Crystal & Space group & Theory & VB spin splitting [meV] & Conduction band spin-splitting energy [meV] \\
\hline
AsKZn & P-6m2 & r²SCAN with spin–orbit coupling & 0.00 & 0.00 \\